{"compound": "gaseous FeI2(CO)2⁺", "system": "quartet, rearranged, cation of: dicarbonyldiiodoiron", "method": "ωB97X-D3(BJ)", "distance between the closest pair of iron and iodine atoms [Å]": 2.491, "distance between the closest pair of iron and carbon atoms [Å]": 2.139}
{"compound": "gaseous [FeI2]2", "method": "PBE0-D3(BJ)", "remark": "a ground state's spin is unsure", "shortest Fe-I bond in the coordination sphere of the central atom [Å]": 2.467, "longest Fe-I bond length, centre to ligand [Å]": 2.624, "q_IAO of the central Fe [e]": 0.99, "central-atom Fe charge from Bader charge analysis [e]": 0.97, "separation of the two central atoms [Å]": 3.167}